Calculated properties

The (001) surface of GdRu4Sn6 in I-42m (9.8 Å film) was studied in SevenNet-l3i5 (machine-learned potential), where its surface energy equals 0.93 J/m2.